First-principles data

Formula; Symmetry; Case; Functional; Remark; Surface formation energy [J/m2]
YPd; Cmcm; (010) surface; DFT (r2SCAN); -; 1.0
Pb3Sn; Pm-3m; (111) surface plane; r²SCAN+rVV10; -; 0.5
CuIKr; P4/nmm; (103) surface plane; r²SCAN+D4; -; 0.1
Al3B6Mo4Y2; R-3m; (0001) surface plane; r²SCAN+rVV10; -; 2.3
S3SnZr; Pnma; (100) surface plane; r²SCAN+rVV10; -; 0.3
HfZr2; P6/mmm; (20-21) surface plane; DFT (r2SCAN); -; 1.9
Pr2FeCoSi6; P4mm; (201) surface, no spin; DFT (r2SCAN); -; 1.5
BeLi2O2; I-42d; (101) surface plane; DFT (r2SCAN); -; 1.2
CsIrPb4; P4/nbm; (001) surface plane, another cut of the same face; DFT (PBE); -; 0.2
LaPd; Pm-3m; (210) surface plane; DFT (PBE); perhaps lowered by a distortion; 0.8
Ir2ZnZr; Fm-3m; (100) surface plane; DFT (r2SCAN); -; 2.5
CN2Ta6; P-31m; (10-10) surface plane; DFT (r2SCAN); -; 3.0
NbPt2; Immm; (013) surface plane; DFT (PBE); -; 2.1
Cu2ZnZr; Fm-3m; (111) surface plane; DFT (PBE); -; 1.8
InLaNi4; F-43m; (100) surface plane, spin-restricted; DFT (r2SCAN); -; 1.5
NaHf4Sn2Si; I4/mcm; (110) surface, another cut; DFT (r2SCAN); -; 1.2
BaP2Pd2; P4/mmm; (113) surface plane; DFT (r2SCAN); -; 0.8
LaPt2In; P63/mmc; (10-12) surface; DFT (r2SCAN); -; 1.1
KSnP; P63mc; (10-11) surface; r²SCAN+rVV10; may be polar; 0.7
Li3OCl (lithium oxide chloride); Pm-3m; (310) surface plane; r²SCAN+rVV10; -; 0.8
Pa3Th; Pm-3m; (100) surface plane; DFT (PBE); -; 1.6
PVZr; Pnma; (201) surface plane; DFT (r2SCAN); -; 2.5
La4NNi; C2/m; (001) surface plane, spin-restricted; DFT (r2SCAN); -; 0.7
NiZr2; I4/mmm; (110) surface plane, spin-restricted; DFT (r2SCAN); -; 1.7
Bi3LiO6; R3; (11-23) surface plane; r²SCAN+rVV10; may be polar; 0.8
HPd3Tl; Pm-3m; (100) surface plane; DFT (r2SCAN); -; 1.3
Cu4Ge4Nd3; Immm; (114) surface plane; DFT (r2SCAN); -; 1.2
Cl3Li2Tl; Immm; (110) surface plane; r²SCAN+rVV10; -; 0.3
CaIrOsSi2; I-4m2; (001) surface plane; DFT (r2SCAN); -; 1.2
CuLa3S7Ti; P63; (10-11) surface plane; DFT (r2SCAN); -; 0.7
SrNiC2; Amm2; (100) surface, no spin; DFT (r2SCAN); -; 1.2
CsP2Ru2; Amm2; (001) surface plane; r²SCAN+rVV10; -; 0.3